Calculated properties

At the r2SCAN level, TiSi2 [Cmcm] (C49 structure, axes a < c < b, in shear on (010) along [001], other stresses relaxed) shows a shear modulus (at small strain) of 130 GPa.